DFT results

SrAs (Immm)
functional: HSE06 hybrid DFT
theoretical largest Eg near the Fermi energy: 0.406 eV
theoretical electronic gap between occupied and empty levels: 0.406 eV

(001)-oriented ScPtAl surface (Pnma, no. 62), 15.0 Å thick film
functional: HSE12s+SOC
theoretical energy band gap: 0.0 eV